reaction Ru(cymene)(tmm)* → Ru(cymene)* + tmm* on Ru(0001) precovered with 7.5 O per nm², 1.59 nm² cell, cymene: p-cymene, tmm: trimethylenemethane / rev-vdW-DF2 (remark: this method missed its lab check on clean surfaces' barriers; only an estimate, as no saddle converged) / intrinsic activation energy of the surface step, from the adsorbed reactant 0.21 eV
reaction Co(iPr-amd)2* → Co(CH3CH(CH3)NC(CH2)NCH(CH3)CH3)(iPr-amd)* + H* on Si-terminated CoSi2(111) precovered with 16.1 Si per nm², 1.49 nm² cell, iPr-amd: N,N'-diisopropylacetamidinate / RPBE//rev-vdW-DF2 (remark: may be bound too weakly, as this method favours another spin; the reactant is unbound in this method, so this means little) / intrinsic activation energy of the surface step, from the adsorbed reactant 0.51 eV
cyclo[C(CH₂CH₃)(SiI)CHCHCHCH](ads) → cyclo[C(CH₂CH₃)(Si)CHCHCHCH](ads) + I(ads) on Ni/Si-terminated NiSi(010), axes ordered b < a < c / optB88-vdW//rev-vdW-DF2 (remark: the same calculation in rev-vdW-DF2 missed its lab check; the saddle has no imaginary mode on a rigid slab) / intrinsic activation energy of the surface step, from the adsorbed reactant 0.01 eV
reaction SiH2Cl2* → SiH2Cl* + Cl* on Si-terminated C54-TiSi2(111) precovered with 3.9 (Cp) per nm², in-plane cell area 1.82 nm² / optB88-vdW//rev-vdW-DF2 (remark: the same calculation in rev-vdW-DF2 missed its lab check on clean surfaces' barriers; the layer has a lower arrangement that the search missed; the barrier may be too high, as the path starts above the reactants' lowest state; only an estimate, as no saddle converged; further bonds break past the saddle) / intrinsic activation energy of the surface step, from the adsorbed reactant 1.15 eV / ETS − E(gas-phase reactant) 0.67 eV
Hf(CH₃)* dissociation to Hf(CH₂)* + H* on the HfN(100) surface exposing both Hf and N / optB88-vdW//rev-vdW-DF2 (remark: the same calculation in rev-vdW-DF2 missed its lab check; the barrier may be too low, as DFT didn't follow the whole path) / intrinsic activation energy of the surface step, from the adsorbed reactant 0.59 eV
Ni(C₂H₅)Cl_ads → Ni(C₂H₄)Cl_ads + H_ads on aluminum-terminated NiAl(100) / optB88-vdW//rev-vdW-DF2 (remark: the same calculation in rev-vdW-DF2 missed its lab check; the barrier may be too low, as DFT didn't follow the whole path) / intrinsic activation energy of the surface step, from the adsorbed reactant 0.42 eV
AlH₂(CH₃O)* splitting into AlH₂* and CH₃O* on the (110) facet of D0₂₃-ZrAl₃, Al-terminated / rev-vdW-DF2 (remark: this method missed its lab check) / intrinsic activation energy of the surface step, from the adsorbed reactant 0.70 eV / ETS − E(gas-phase reactant) -1.81 eV
CH₂CCHCCH* → CH₂CCHCC* + H* on Al/Cu-terminated η2-CuAl(001) (axes b < c < a) / r2SCAN+rVV10//rev-vdW-DF2 (remark: the same calculation in rev-vdW-DF2 missed its lab check) / intrinsic activation energy of the surface step, from the adsorbed reactant 0.94 eV / ETS − E(gas-phase reactant) -2.13 eV
reaction Rh(C2H4)2(acac)* → Rh(C2H4)2* + acac* on Rh(211) precovered with 7.9 NH per nm², 1.78 nm² cell, acac: acetylacetonate / optB88-vdW//rev-vdW-DF2 (remark: the same calculation in rev-vdW-DF2 missed its lab check on clean surfaces' barriers) / intrinsic activation energy of the surface step, from the adsorbed reactant 1.84 eV / ETS − E(gas-phase reactant) 0.39 eV
the reaction MoH2Cp2* → MoH2(cyclo[CCHCHCHCH])(Cp)* + H* on Mo(321) precovered with 10.8 NH per nm², 1.67 nm² cell / optB88-vdW//rev-vdW-DF2 (remark: the same calculation in rev-vdW-DF2 missed its lab check on clean surfaces' barriers; a pose with a barely broken bond is lower; an adsorbed state may be short-lived) / intrinsic activation energy of the surface step, from the adsorbed reactant 1.36 eV
the reaction WO2Cl2* → WOCl2* + O* on Si-terminated tetragonal WSi2(112) precovered with 7.2 H per nm², 1.24 nm² cell / RPBE//rev-vdW-DF2 (remark: the layer rearranges into a higher form than its reference, and a lower one may exist) / intrinsic activation energy of the surface step, from the adsorbed reactant 0.97 eV
reaction Me-amd* → CH3NC(CH3)NCH2* + H* on Al-terminated Ni2Al3(10-11), Me-amd: N,N'-dimethylacetamidinate / optB88-vdW//rev-vdW-DF2 (remark: the same calculation in rev-vdW-DF2 missed its lab check) / intrinsic activation energy of the surface step, from the adsorbed reactant 1.16 eV
reaction SiH₃CH₃* → CH₃* + SiH₃* on Si-terminated tetragonal MoSi₂(112) precovered with 19.4 Mo per nm², in-plane cell area 1.24 nm² / r2SCAN+rVV10//rev-vdW-DF2 (remark: the same calculation in rev-vdW-DF2 missed its lab check on clean surfaces' barriers; an adsorbed state may be short-lived; it may split as it lands) / intrinsic activation energy of the surface step, from the adsorbed reactant 0.35 eV
decomposition of adsorbed SiH₃CH₃ to adsorbed SiH₂CH₃ and adsorbed H on silicon-terminated Mo₃Si(110) with 8.9 preadsorbed silicon atoms per square nanometer, in-plane cell area 1.35 nm² / RPBE//rev-vdW-DF2 (remark: the barrier may be too low, as DFT didn't follow the whole path; the reactant is unbound in this method, so this means little) / intrinsic activation energy of the surface step, from the adsorbed reactant 0.65 eV
HCHO(ad) → CH₂(ad) + O(ad) on EtCp/Ir(111) (EtCp precoverage 1.9 × 10¹⁴ cm⁻²), in-plane cell area 1.61 nm² / rev-vdW-DF2 (remark: this method missed its lab check on clean surfaces' barriers) / intrinsic activation energy of the surface step, from the adsorbed reactant 0.98 eV
reaction AlI3* → AlI2* + I* on Al-terminated θ-CuAl2(001) precovered with 2.2 dmap per nm², 1.83 nm² cell, dmap: 1-dimethylamino-2-propoxide / rev-vdW-DF2 (remark: this method missed its lab check on clean surfaces' barriers; the surface itself rearranges) / intrinsic activation energy of the surface step, from the adsorbed reactant 0.14 eV